| Compound | Case | Functional | Remark | Result |
|---|---|---|---|---|
| amorphous mixed oxide of indium, gallium and zinc in the atomic proportions 2:3:1 | O atom (neighbours Ga at 1.92 Å (which has 4 O), Ga at 2.15 Å (5 O), In at 2.17 Å (5 O), In at 2.26 Å (6 O)), defect-free, quenched sample 7, 1 eV broadening, energy scale calibrated to ZnO's measured peak | r2SCAN with half a core hole | such values missed their lab check; a learned potential made the glass | oxygen K-edge photoabsorption onset (defined by σ reaching 0.25 Mb) 531.92 eV; centroid energy of the O K-edge absorption spectrum between 528 and 548 eV 538.80 eV; E_peak (O K-edge XAS, peak 1 of 4) 533.4 eV; energy of the 2nd of 4 peaks in the O K-edge XANES 536.1 eV; oxygen K-edge NEXAFS peak position (3rd peak out of 4) 537.7 eV; photon energy of the 4th of 4 absorption maxima at the oxygen K edge 546.1 eV |
| amorphous In-Zn mixed oxide with a molar In-to-Zn ratio of 2:1 | O atom (neighbours Zn at 1.98 Å (which has 4 O), In at 2.11 Å (5 O), Zn at 2.14 Å (4 O), In at 2.19 Å (5 O)), defect-free, quenched sample 8, 1 eV broadening, energy scale calibrated to ZnO's measured peak | r2SCAN with half a core hole | such values missed their lab check; a learned potential made the glass | oxygen K-edge photoabsorption onset (defined by σ reaching 0.25 Mb) 531.35 eV; centroid energy of the O K-edge absorption spectrum between 528 and 548 eV 538.20 eV; E_peak (O K-edge XAS, peak 1 of 3) 534.1 eV; energy of the 2nd of 3 peaks in the O K-edge XANES 536.6 eV; oxygen K-edge NEXAFS peak position (3rd peak out of 3) 540.1 eV |
| amorphous In-Ga mixed oxide with a molar In-to-Ga ratio of 1:2 | O atom (of a hydroxyl; neighbours Ga at 1.92 Å (which has 5 O), In at 2.10 Å (5 O); H at 0.971 Å; 0.97 Å from the defect) at interstitial H (charge +1; as a hydroxyl; nearest metals Ga at 2.4 Å, In at 2.6 Å, Ga at 3.1 Å, Ga at 3.2 Å and In at 3.2 Å), 1 eV broadening, energy scale calibrated to ZnO's measured peak | LAK with a full core hole on r2SCAN geometries | such values missed their lab check; a learned potential made the glass; includes a lasting rearrangement of the glass | oxygen K-edge photoabsorption onset (defined by σ reaching 0.25 Mb) 533.51 eV; centroid energy of the O K-edge absorption spectrum between 528 and 548 eV 539.19 eV; O K-edge NEXAFS peak energy (sole peak) 536.7 eV |
| amorphous Ga-Zn mixed oxide with a molar Ga-to-Zn ratio of 2:1 | O atom (neighbours Ga at 1.88 Å (which has 4 O), Ga at 1.91 Å (4 O), Zn at 1.93 Å (3 O); 2.98 Å from the defect) at an O vacancy (charge +2; the missing O was bonded to 2 Ga and 1 Zn; nearest metals Zn at 2.6 Å, Zn at 3.0 Å, Ga at 3.1 Å, Ga at 3.2 Å and Ga at 3.6 Å), 1 eV broadening, energy scale calibrated to ZnO's measured peak | r2SCAN with half a core hole | such values missed their lab check; a learned potential made the glass | oxygen K-edge photoabsorption onset (defined by σ reaching 0.25 Mb) 532.73 eV; centroid energy of the O K-edge absorption spectrum between 528 and 548 eV 538.86 eV; E_peak (O K-edge XAS, peak 1 of 3) 534.4 eV; energy of the 2nd of 3 peaks in the O K-edge XANES 537.7 eV; oxygen K-edge NEXAFS peak position (3rd peak out of 3) 541.9 eV |
| amorphous mixed oxide of indium, gallium and zinc in the atomic proportions 2:1:3 | hydroxyl's O at interstitial H (charge +1) | r2SCAN with a full core hole | such values missed their lab check; a learned potential made the glass; some sites include a lasting rearrangement of the glass | ⟨E_onset⟩ of the O K edge (mean of 5 sites coordinated to 1 In + 1 Ga + 1 Zn, σ_abs = 0.25 Mb, broadening 1 eV, aligned to exp. ZnO peak) 533.56 eV; onset energy of oxygen K-shell absorption (0.25 Mb crossing, 1 eV spectral broadening, calibrated with the measured ZnO peak, average of the 5 atoms with bonds to 1 In and 2 Zn) 533.38 eV; mean O K-edge NEXAFS onset of the 5 sites having 3 Zn as bonded neighbours (threshold of 0.25 Mb, spectra broadened by 1 eV and calibrated to the experimental peak of ZnO) 533.80 eV; O K-edge NEXAFS centroid position (528 to 548 eV, broadened by 1 eV, energy axis calibrated on the experimental ZnO peak, mean of 29 absorbing sites) 539.36 eV; centroid energy E_c of the O K-edge X-ray absorption spectrum (integration window 528–548 eV, 1 eV broadening, measured ZnO peak as energy calibrant, smallest value for 29 sites) 538.88 eV; highest O K-edge XAS centroid among 29 sites (528–548 eV window, 1 eV broadening, aligned to the experimental peak of ZnO) 539.85 eV |
| amorphous mixed oxide of indium, gallium and zinc in the atomic proportions 3:1:2 | O atom (neighbours In at 2.04 Å (which has 6 O), In at 2.08 Å (6 O), In at 2.19 Å (6 O)), defect-free, quenched sample 7, 1 eV broadening, energy scale calibrated to ZnO's measured peak | r2SCAN with a full core hole | such values missed their lab check; a learned potential made the glass | oxygen K-edge photoabsorption onset (defined by σ reaching 0.25 Mb) 531.53 eV; centroid energy of the O K-edge absorption spectrum between 528 and 548 eV 538.23 eV; E_peak (O K-edge XAS, peak 1 of 2) 533.5 eV; energy of the 2nd of 2 peaks in the O K-edge XANES 537.5 eV |
| amorphous In-Zn mixed oxide with a molar In-to-Zn ratio of 1:2 | O atom (neighbours In at 2.09 Å (which has 5 O), In at 2.13 Å (6 O), In at 2.27 Å (6 O), Zn at 2.30 Å (5 O)), defect-free, quenched sample 2, 1 eV broadening, energy scale calibrated to ZnO's measured peak | LAK with a full core hole on r2SCAN geometries | such values missed their lab check; a learned potential made the glass | oxygen K-edge photoabsorption onset (defined by σ reaching 0.25 Mb) 531.51 eV; centroid energy of the O K-edge absorption spectrum between 528 and 548 eV 538.12 eV; E_peak (O K-edge XAS, peak 1 of 3) 533.0 eV; energy of the 2nd of 3 peaks in the O K-edge XANES 537.4 eV; oxygen K-edge NEXAFS peak position (3rd peak out of 3) 539.9 eV |
| amorphous In-Ga oxide (In:Ga = 2:1) | O atom (neighbours In at 2.07 Å (which has 5 O), In at 2.08 Å (5 O), In at 2.24 Å (6 O)), defect-free, quenched sample 5, 1 eV broadening, energy scale calibrated to ZnO's measured peak | r2SCAN with half a core hole | such values missed their lab check; a learned potential made the glass | oxygen K-edge photoabsorption onset (defined by σ reaching 0.25 Mb) 530.52 eV; centroid energy of the O K-edge absorption spectrum between 528 and 548 eV 538.31 eV; E_peak (O K-edge XAS, peak 1 of 4) 532.7 eV; energy of the 2nd of 4 peaks in the O K-edge XANES 537.1 eV; oxygen K-edge NEXAFS peak position (3rd peak out of 4) 539.5 eV; photon energy of the 4th of 4 absorption maxima at the oxygen K edge 543.0 eV |